When an antipolar o-ZrO$_{2}$ (001) film (Pbca, freestanding, 6 cation layers thick) (indexed on a 10.1 × 5.3 × 5.1 Å cell, bare, doped with 2 N for O and 1 O vacancy per 53 Å² cell, dopants in the middle layers) is calculated with one-shot HSE06 on r²SCAN+rVV10 orbitals and geometries (remark: not checked against measurements; the doped film is only metastable; the k-mesh can miss a band edge), the ionisation energy (face with the higher vacuum level) is 7.20 eV, the ionisation energy (face with the lower vacuum level) is 6.43 eV, the electron affinity (face with the higher vacuum level) is 2.95 eV, the electron affinity (face with the lower vacuum level) is 2.19 eV and the computed band gap (counting any surface states) is 4.2 eV.

We ran one-shot HSE06 on r²SCAN+rVV10 orbitals and geometries on a free-standing ($\bar{1}$11) slab of monoclinic (P21/c) Hf$_{0.5}$Zr$_{0.5}$O$_{2}$ with 6 cation layers (Hf and Zr in alternate planes, with 2 H2O taken up on each face, doped with 2 Y for Hf and 1 O vacancy per 44 Å² cell, dopants in the middle layers) (remark: not checked against measurements; sensitive to the arrangement of H; the k-mesh can miss a band edge) and found that its ionisation energy (face with the higher vacuum level before doping) is 7.17 eV, its ionisation energy (face with the lower vacuum level before doping) is 7.36 eV, its electron affinity (face with the higher vacuum level before doping) is 1.93 eV, its electron affinity (face with the lower vacuum level before doping) is 2.12 eV and its computed band gap (counting any surface states) is 5.2 eV.

When a free-standing ($\bar{1}$11) slab of monoclinic (P21/c) ZrO$_{2}$ with 6 cation layers (Sm-doped at the slab center, 2 Sm on Zr sites and 1 oxygen vacancy per 44 Å², unpassivated) is calculated with r²SCAN+rVV10 (remark: not checked against measurements; the k-mesh can miss a band edge; 4f levels left out), the ionisation energy (face with the higher vacuum level) is 6.86 eV, the ionisation energy (face with the lower vacuum level) is 6.34 eV, the electron affinity (face with the higher vacuum level) is 3.32 eV, the electron affinity (face with the lower vacuum level) is 2.80 eV and the computed band gap (counting any surface states) is 3.5 eV.

We ran one-shot HSE06 on r²SCAN+rVV10 orbitals and geometries on a free-standing (001) slab of monoclinic (P21/c) HfO$_{2}$ with 6 cation layers ((2×1) surface supercell, unpassivated, 2 In_Hf + 1 V_O per 53 Å², dopants in the top cation layer) (remark: not checked against measurements; the k-mesh can miss a band edge) and found that its ionisation energy (face near the dopants) is 8.10 eV, its ionisation energy (far face) is 8.17 eV, its electron affinity (face near the dopants) is 4.02 eV, its electron affinity (far face) is 4.09 eV and its computed band gap (counting any surface states) is 4.1 eV.

We ran r²SCAN+rVV10 on a free-standing (110) film of 4 cation layers cut from α-PbO2-type (Pbcn) GeO2 (indexed on a 4.3 × 5.3 × 4.8 Å cell, with 2 H2O taken up on each face per 33 Å² cell) (remark: not checked against measurements; sensitive to the arrangement of H; the k-mesh can miss a band edge) and found that its ionisation energy (mean of both faces) is 7.90 eV, its electron affinity (mean of both faces) is 4.55 eV and its computed band gap (counting any surface states) is 3.4 eV.

When an antipolar o-Hf$_{0.5}$Zr$_{0.5}$O$_{2}$ (011) film (Pbca, freestanding, 12 cation layers thick) (orientation given in the axes of a 10.0 × 5.2 × 5.1 Å cell, Hf planes alternating with Zr planes, both faces clean) is calculated with r²SCAN+rVV10 (remark: the same calculation in HSE06 missed its lab check; the k-mesh can miss a band edge), the ionisation energy (from the bulk band edge, face with the higher vacuum level) is 6.91 eV and the ionisation energy (from the bulk band edge, face with the lower vacuum level) is 6.79 eV.

When a Pca2_1 ZrO$_{2}$ (001) slab in vacuum (6 cation layers) (P along [001], 1×2 supercell, 2 each of OH⁻ on the (+) polar surface and H⁺ on the (−) polar surface, Zr-site doping with 2 Lu plus 1 O vacancy per 53 Å² supercell, Lu in cation layer 1 counted from the (−) surface) is calculated with one-shot HSE06 on r²SCAN+rVV10 orbitals and geometries (remark: not checked against measurements; sensitive to the arrangement of H; the k-mesh can miss a band edge; 4f levels left out), the ionisation energy (polarization's positive face) is 7.19 eV, the ionisation energy (polarization's negative face) is 7.10 eV, the electron affinity (polarization's positive face) is 2.23 eV, the electron affinity (polarization's negative face) is 2.14 eV and the computed band gap (counting any surface states) is 5.0 eV.

We ran r²SCAN+rVV10 on a free-standing (100) film of 8 cation layers cut from tetragonal (P42/nmc) HfO2 (indexed on a 3.6 × 3.6 × 5.2 Å cell, with 1 × (O replaced by 2 F) on each face per 37 Å² cell) (remark: not checked against measurements; it may have no barrier to the lower form; only metastable; the k-mesh can miss a band edge) and found that its ionisation energy (mean of both faces) is 8.26 eV and its electron affinity (mean of both faces) is 3.38 eV.

We ran r²SCAN+rVV10 on a free-standing TiO$_{2}$(001) thin film (rutile, P42/mnm, 10 cation layers) (2×2 cell (84 Å²), 4 O on each side, each exchanged for 2 F) (remark: not checked against measurements; the k-mesh can miss a band edge) and found that its ionisation energy (mean of both faces) is 8.75 eV, its electron affinity (mean of both faces) is 6.25 eV and its computed band gap (counting any surface states) is 2.5 eV.

When a Pca2_1 ZrO$_{2}$ (111) slab in vacuum (6 cation layers) (polar axis c, 1 OH⁻ on the positive face and 1 H⁺ on the negative face, with 2 Al for Zr and 1 O vacancy per 46 Å² cell, dopants in the middle layers) is calculated with r²SCAN+rVV10 (remark: not checked against measurements; sensitive to the arrangement of H; the k-mesh can miss a band edge), the ionisation energy (polarization's positive face) is 6.53 eV, the ionisation energy (polarization's negative face) is 5.81 eV, the electron affinity (polarization's positive face) is 2.55 eV, the electron affinity (polarization's negative face) is 1.83 eV and the computed band gap (counting any surface states) is 4.0 eV.